Simulation summary

At the AFQMC on the volume (against r2SCAN) level, Na2Si2O5 [Aem2] shows a relative change in cell volume on going from DFT to auxiliary-field QMC of 0.4 %.